First-principles data

compound; space group; system; method; remark; result
orthorhombic CdBeTe2; #33; -; r2SCAN+rVV10 and r2SCAN; -; polaron mass for holes 0.66 mₑ
orthorhombic BaCaSi; #62; -; r2SCAN; -; polaron mass for holes 1.1 mₑ
monoclinic Ba2Zn3Si4; #12; -; r2SCAN; -; "elastic constant C44 27.0 GPa; elastic constant C25 5.4 GPa"
tetragonal RhO; #131; -; r2SCAN; -; Curie–Weiss temperature 39 K
orthorhombic YTe3; #63; -; r2SCAN+rVV10; -; visible light transmittance of a 10 nm film 56 %
ZrSiO4; I41/amd; F on O's site next to F on O's site; HSE06; another spin is within 0.1 eV; defect magnetic moment μ in the q = -2 state 2 Bohr magnetons
LiEuBi; Pnma; -; r2SCAN+U; -; Curie–Weiss temperature -15 K
monoclinic La2MgTiO6; #14; Al incorporated on the Ti sublattice, at the chemical potential limit most favorable to the defect; r2SCAN with HSE06 band edges; -; formation energy (EF = Eg/2) -0.22 eV
NaAuO; I4/mmm; -; r2SCAN; -; "absolute value of eQV_zz/h at the gold nucleus 483 MHz; max. NQR freq. (Au) 243 MHz"
monoclinic Sr8PtAu2N; #10; 197Au Mössbauer spectrum; r2SCAN; -; "quadrupolar splitting for Au -0.18 mm/s; electric field gradient Vzz at Au -1.73 ×10²¹ V/m²; Au quadrupolar asymmetry parameter ηQ 0.18"
tetragonal NaOsCl6; #84; -; r2SCAN+rVV10; -; "electric field gradient Vzz at Os -1.93 ×10²¹ V/m²; Os quadrupolar asymmetry parameter ηQ 0.76"
tetragonal Mg2CdZnO4; #121; vanadium incorporated on the Mg sublattice, at the chemical potential limit most favorable to the defect; r2SCAN with HSE06 band edges; further charges may be stable; "ΔEf(q = +3) with the Fermi energy at the VBM -5.22 eV; ΔEf(q = +2) with the Fermi energy at the VBM -4.00 eV; ΔEf(q = +1) with the Fermi energy at the VBM -1.87 eV"